Simulation summary

PET-OMAD-S (machine-learned potential) gives NbZr4N5 [#166] a lowest optical phonon frequency at Γ (imaginary shown as negative) of 108.2 1/cm.
LDA predicts that AlIn2SbAs2 [#119] (-3% biaxial strain parallel to (001)) has a lowest optical phonon frequency at Γ (imaginary shown as negative) of 35.57 1/cm.
r²SCAN predicts that AuIn2Sb3 [#44] has a lowest optical phonon frequency at Γ (imaginary shown as negative) of 31.64 1/cm.
GFN1-xTB (tight binding) gives AlGaInP3 [#156] (uniaxial strain ∥ [1-100]: -2.25%) a lowest optical phonon frequency at Γ (imaginary shown as negative) of 49.00 1/cm.
PBE gives hexagonal La2O3 [P-3m1] (+1% uniaxial strain along [0001]) a lowest optical phonon frequency at Γ (imaginary shown as negative) of 96.21 1/cm, a mean high-frequency relative permittivity of 4.739, a polarization-averaged long-wavelength refractive index of 2.177 and a birefringence n∥ − n⊥ relative to the optic axis of -0.035. In experiments on unstrained La2O3 (P-3m1), the electronic permittivity is 4 (refractive index squared) and the refractive index is 2.03 (at 589 nm).
PBEsol predicts that Cd2SbTaAs4 [Pmm2] has a lowest optical phonon frequency at Γ (imaginary shown as negative) of 26.45 1/cm.
PBEsol predicts that β-tin Si [I41/amd] (+2% biaxial strain in the (001) plane) has a lowest optical phonon frequency at Γ (imaginary shown as negative) of 114.0 1/cm.
PET-OMat-S (machine-learned potential) gives Hg4S2SeTe [#156] a lowest optical phonon frequency at Γ (imaginary shown as negative) of 18.26 1/cm.
rev-vdW-DF2 gives MoWS2Se2 [#156] (+4.5% biaxial strain parallel to (0001)) a lowest optical phonon frequency at Γ (imaginary shown as negative) of 16.52 1/cm.
PBEsol predicts that Li2TiWO6 [R3] has a lowest optical phonon frequency at Γ (imaginary shown as negative) of 174.8 1/cm, a mean high-frequency relative permittivity of 4.701, a polarization-averaged long-wavelength refractive index of 2.168 and a birefringence n∥ − n⊥ relative to the optic axis of -0.451.
SevenNet-l3i5 (machine-learned potential) gives an isolated sheet of In2TeSe (uniaxially strained in-plane by +1%, normal to a shortest lattice vector) a lowest optical phonon frequency at Γ (imaginary shown as negative) of 26.74 1/cm.
PET-OMAD-S (machine-learned potential) predicts that CSi7 [#25] has a lowest optical phonon frequency at Γ (imaginary shown as negative) of 106.7 1/cm.
PET-MAD-S 1.6 (machine-learned potential) gives SnGeO4 [#65] (uniaxial strain ∥ [010]: -0.75%) a lowest optical phonon frequency at Γ (imaginary shown as negative) of 134.8 1/cm.
MACE-MPA-0 (machine-learned potential) gives Sn2NiLi [#164] a lowest optical phonon frequency at Γ (imaginary shown as negative) of 116.4 1/cm.
SevenNet-0 (machine-learned potential) predicts that GeScSbSe4 [#119] has a lowest optical phonon frequency at Γ (imaginary shown as negative) of -91.37 1/cm.
PET-OMAD-S (machine-learned potential) predicts that AlAgRuTa [#216] has a lowest optical phonon frequency at Γ (imaginary shown as negative) of 108.5 1/cm.
PBEsol gives AlInNAs [#25] a lowest optical phonon frequency at Γ (imaginary shown as negative) of 109.7 1/cm.
r²SCAN gives NaCl-type InAs (-0.8% biaxial strain parallel to (111)) a lowest optical phonon frequency at Γ (imaginary shown as negative) of 117.5 1/cm.
PBEsol gives AlGaInN3 [#156] a lowest optical phonon frequency at Γ (imaginary shown as negative) of 87.51 1/cm.
WC gives In2ClBr [#123] a lowest optical phonon frequency at Γ (imaginary shown as negative) of 19.12 1/cm.
rVV10 predicts that SnF2Br2 [Cmmm] (-1.2% biaxial strain in the (010) plane) has a lowest optical phonon frequency at Γ (imaginary shown as negative) of 47.12 1/cm.
PBE gives Al2PAs [#160] (-2.4% biaxial strain parallel to (0001)) a lowest optical phonon frequency at Γ (imaginary shown as negative) of 89.69 1/cm.
PBE gives HfMgP2 [#166] a lowest optical phonon frequency at Γ (imaginary shown as negative) of 133.3 1/cm.
LDA gives NbScO4 [#115] a lowest optical phonon frequency at Γ (imaginary shown as negative) of -129.5 1/cm and a mean high-frequency relative permittivity of 6.892.
PBEsol gives Ga2InScO6 [#164] a lowest optical phonon frequency at Γ (imaginary shown as negative) of 95.26 1/cm.
PBE gives A-type Y2O3 [#164] a lowest optical phonon frequency at Γ (imaginary shown as negative) of 133.2 1/cm, a mean high-frequency relative permittivity of 4.426, a polarization-averaged long-wavelength refractive index of 2.104 and a birefringence n∥ − n⊥ relative to the optic axis of -0.049. Experimentally, Y2O3 (Ia-3) has an electronic permittivity of 3.72 (square of refractive index) and a refractive index of 1.92 (mean index).
MACE-MPA-0 (machine-learned potential) predicts that InB5N6 [#156] has a lowest optical phonon frequency at Γ (imaginary shown as negative) of 81.28 1/cm.
PET-OMat-S (machine-learned potential) predicts that anatase TiO2 [I41/amd] (-2.25% uniaxial strain along [001]) has a lowest optical phonon frequency at Γ (imaginary shown as negative) of 92.04 1/cm.
optB86b-vdW predicts that cubic AlLaO3 (-1% biaxial strain parallel to (001)) has a lowest optical phonon frequency at Γ (imaginary shown as negative) of 160.0 1/cm.
PET-OMat-S (machine-learned potential) predicts that a sheet of WS2 has a lowest optical phonon frequency at Γ (imaginary shown as negative) of 288.2 1/cm.
PBE+D3(BJ) predicts that InAgCl4 [#12] (+1.5% biaxial strain parallel to (100)) has a lowest optical phonon frequency at Γ (imaginary shown as negative) of 30.96 1/cm, a mean high-frequency relative permittivity of 3.583 and a polarization-averaged long-wavelength refractive index of 1.893.
SevenNet-0 (machine-learned potential) predicts that TaPb2ScO6 [#25] has a lowest optical phonon frequency at Γ (imaginary shown as negative) of -63.17 1/cm.